First-principles data

compound	symmetry	case	theory	remark	energy of formation [eV]
Hf3Ti2Ga3	P6_3/mcm	neutral Ti on the Ga site (Ti_Ga), supercell size: 32 atoms, reference: pure elements	SevenNet-l3i5 (machine-learned potential)	-	1.46
Mg3ZnF8	Pmmm	neutral F vacancy (site 2 of 4), 36-atom cell, from the pure elements	SevenNet-0+D3(BJ) (machine-learned potential)	-	4.52
Sc3InGa2N6	P3m1	neutral Ga vacancy (V_Ga) (site 1 of 2), supercell size: 48 atoms, reference: pure elements	r²SCAN+rVV10	doubtful: the cell isn't fully relaxed	6.03
MgZnAl4O8	F-43m	neutral O vacancy (V_O) (next to 3 Al and 1 Zn), supercell size: 28 atoms, reference: pure elements	DFT-PBEsol	-	5.86